* indium zinc oxide (amorphous, 1 In per 1 Zn), In atom (bonded to 5 O; 3.09 Å from the defect) at an O vacancy holding one H (charge +1; as H on metal; the missing O was bonded to 1 In and 3 Zn; nearest metals Zn at 1.9 Å, Zn at 2.0 Å, Zn at 2.1 Å, Zn at 2.7 Å and In at 3.0 Å): r2SCAN (remark: not checked against measurements; a learned potential made the glass; includes a lasting rearrangement of the glass; without the cell's charged background, about 0.2 eV higher per unit of positive charge; with the core hole its sign may differ) initial-state In 1s binding-energy shift (relative to its element's mean in the defect-free film) -0.13 eV, initial-state In 1s binding-energy shift (relative to the same atom without the defect) -0.18 eV
* the gas-phase reaction Ru(C6H6)(tmm) → Ru(tmm) + C6H6, tmm: trimethylenemethane: ωB97M(2)//PBE0-D3(BJ) (remark: not checked against measurements; far from the other functionals) reaction enthalpy at 298 K 340.8 kJ/mol